Calculated properties

Calculations on F5 Li1 Tl4 (I4/m) with r2SCAN yield a net magnetization of 0.00 μB/atom.

Calculations on MnCoSn (P4/nmm) with r2SCAN yield a density of 7.78 g/cc, an atomisation energy per atom of 3.79 eV/atom and a density of states at the Fermi level of 0.511 per eV per atom. As measured, MnCoSn (Ni2In type, P63/mmc) has a density of 9.17 g/cm³ (295 K, X-ray density, X-ray powder diffraction).

Calculations on the (110) face of Ge6 Ni6 Pd5 (Amm2) with the study of adsorption in HSE06+D4 (starting from r2SCAN's structures) yield a CO adsorption energy (HSE06+D4) of -1.77 eV.

With r2SCAN+rVV10, we obtain for Cu1 Na1 Sn1 Te2 (Pnma) a density of 5.29 g/cc and an atomisation energy per atom of 3.16 eV/atom.